Calculated properties

HSE06 on r2SCAN geometries run on amorphous InGaZnO4 (a-InGaZnO4), O atom (of a hydroxyl; neighbours Zn at 2.00 Å (which has 4 O), Zn at 2.15 Å (4 O), In at 2.18 Å (6 O); H at 0.979 Å; 0.98 Å from the defect) at interstitial H (charge +1; as a hydroxyl; nearest metals Zn at 2.5 Å, Zn at 2.5 Å, In at 2.6 Å, Zn at 2.7 Å and Ga at 3.1 Å) (remark: such values missed their lab check; a learned potential made the glass; includes a lasting rearrangement of the glass; the sign means little, as η is near 1) finished: ¹⁷O quadrupole coupling C_Q (eQV_zz/h) = -5.49 MHz, electric field gradient asymmetry parameter = 0.90